monoclinic Au1 Cu1 S3 Se1 in P2_1/m, monoclinic by r2SCAN → static dielectric constant 13.3
tetragonal Cl9 Cs1 Mn4 in I4_1/a, tetragonal by r²SCAN+U+rVV10 and HSE06 → static dielectric constant 7.7
Ba2Sr2As2O in I4/mmm by r²SCAN and r²SCAN+rVV10 → static dielectric constant 26.2
trigonal B1 S1 in P-3m1, trigonal by r²SCAN and r²SCAN+rVV10 → static dielectric constant 6.3
tetragonal Ag1 Ca2 F8 La1 in I4/mmm, tetragonal by r2SCAN → static dielectric constant 8.3
trigonal Co1 F6 Ni1 Zn1 in P-31c, trigonal by r²SCAN+U and HSE06 → static dielectric constant 6.0
γ-CaP2O6 by r2SCAN → static dielectric constant 6.0
tetragonal ordered Mg0.5Cd0.5Te in P-4m2, tetragonal by r²SCAN and r²SCAN+rVV10 → static dielectric constant 8.7
orthorhombic F2 O1 Sn1 in Pca2_1, orthorhombic by r²SCAN and r²SCAN+rVV10 → static dielectric constant 11.4
Sr3Mg2Cu2Sb4 in P-3m1 by r²SCAN and r²SCAN+rVV10 → static dielectric constant 15.8
hexagonal LaP3O9·3H2O in P-6, hexagonal by r2SCAN → static dielectric constant 6.5
orthorhombic Al2 Ba1 O4 in Ama2, orthorhombic by r2SCAN → static dielectric constant 9.8
BaSrMgP2 in Cmc21 by r²SCAN and r²SCAN+rVV10 → static dielectric constant 14.8
Y3ReO7 in C2221 by r²SCAN and HSE06 → static dielectric constant 19.7
K2ZrF6 in C2/c by r2SCAN → static dielectric constant 8.1
monoclinic B3 Nd1 O6 in C2/c, monoclinic by r2SCAN → static dielectric constant 8.3
Ag2Ta4O11 in R-3c by r2SCAN → static dielectric constant 75.2
cubic O8 W2 Zr1 in P2_13, cubic by r2SCAN → static dielectric constant 11.5
CuPtPS2 in Cmc21 by r2SCAN → static dielectric constant 19.5
thiospinel CuFeCr4S8 by r²SCAN+U and HSE06 → static dielectric constant 13.1
Ba7Nb3O15 in P1 by r²SCAN and HSE06 → static dielectric constant 22.9
monoclinic O8 Sn3 Zn2 in C2/m, monoclinic by r2SCAN → static dielectric constant 9.8
rhombohedral Mg3 Ni3 O8 Pt1 in R-3m, rhombohedral by r²SCAN+U and HSE06 → static dielectric constant 9.4
fresnoite-type Ba2TiGe2O8 in P4bm, tetragonal by r2SCAN → static dielectric constant 21.2